At the r2SCAN shifted to the HSE06 gap level, Sr4BiO(PO4)3 [P2_1/m] shows a refractive index at long wavelengths of 1.75, an electronic permittivity of 3.06, a refractive index at 589 nm of 1.77, a birefringence at long wavelengths of 0.036, a birefringence at 589 nm of 0.039 and a Abbe number of 48.